Simulation summary

Calculations on Ca_{Al}-Si_{Al} in α-Al2O3 (R-3c) (charge -2, atom: Ca with 6 O at 2.06 to 2.34 Å, part of the defect) with HSE06 ΔSCF on r2SCAN geometries (remark: such values missed their lab check, which had only other elements) yield a core-level Ca 2p binding-energy shift (relative to Ca on Al's site at charge -1) of -0.10 eV.
With DFT-PBEsol, we obtain for Bi4 supported on 4H-SiC(0001) with one H bonded to every surface Si atom (unreacted with the surface) (remark: the same calculation in r2SCAN+rVV10 missed its lab check) an energy of the heaped or upright form less the flat-lying form of -1.87 eV.
Calculations on the reaction 4 Al(CH3CH(CH2)CH3)3(g) + TiCpCl3(g) → TiAl(s) + 3 AlCl(g) + 12 CH3C(CH2)CH3(g) + 5/3 CH3CCH(g) + 31/6 H2(g) with optB88-vdW//rev-vdW-DF2 (remark: this method missed its lab check, putting depositions too far uphill) yield an electronic reaction energy of 15.72 eV, a reaction free energy with each gas at 1 bar (200 °C) of 1.64 eV, a reaction free energy with each gas at 1 bar (300 °C) of -0.91 eV and a reaction free energy with each gas at 1 bar (400 °C) of -3.46 eV.
With r2SCAN+rVV10 on r2SCAN geometries, we obtain for the recoil ejection of Cl from the surface of monolayer MoS2 containing Cl_S substitutional defects at 1.4 nm⁻² (Cl knocked outward at 0° to the surface normal, no atom higher, 3 Cl-Mo bonds to the substrate, 1.40 nm² supercell at 0 K) (remark: not checked against measurements) a frozen-atom removal energy (to take neutral Cl far away with every atom frozen) of 3.17 eV.
With PBE0-D3(BJ)/SMD//B3LYP-D4, we obtain for the aqueous cleavage of the Si-O bond of Si(CH3)F2-OSiH3 (a cluster model of a low-k organosilicate) by HF with H3O⁺ (3 further explicit waters, etchant at 1 mol/L, its parts already together, associative path) (remark: this method missed its lab check) a Gibbs energy of the product complex relative to the separated reactants (25 °C) of 29.9 kJ/mol.
Calculations on dissolved Zr in RhAl (Pm-3m) (rich limits set by the pure elements or spontaneous vacancies, ignoring other compounds) with RPBE on r2SCAN geometries (remark: the same calculation in r2SCAN missed its lab check) yield an equilibrium activation energy of diffusion by Al vacancies, from its most stable site (Rh-rich) of 2.07 eV and an equilibrium activation energy of diffusion by Al vacancies, from its most stable site (Al-rich) of 3.66 eV.
Calculations on an individual aluminum atom adsorbed on the (110) surface of tungsten under an equibiaxial compressive strain of 1.5% with transition-state theory on r2SCAN+rVV10 (remark: not checked against measurements) yield a rate per path of hopping in the easiest direction (25 °C) of 620 s⁻¹, a rate per path of hopping in the easiest direction (100 °C) of 61000 s⁻¹, a rate per path of hopping in the easiest direction (250 °C) of 1.1e+07 s⁻¹ and a rate per path of hopping in the easiest direction (400 °C) of 2.1e+08 s⁻¹.
Calculations on a shorted metal-ferroelectric-metal structure of Pca2_1 Hf0.5Zr0.5O2(001) with Mo(110) as top and bottom electrodes (8-cation-plane ordered alloy film, ε_biaxial = -1%, Mo (bcc) strained to match, abrupt contacts, single-domain state, P vs. cubic fluorite) with r2SCAN+rVV10 (remark: not checked against measurements) yield an out-of-plane electric field in the film (negative if it opposes the polarization) of 1.0 MV/cm.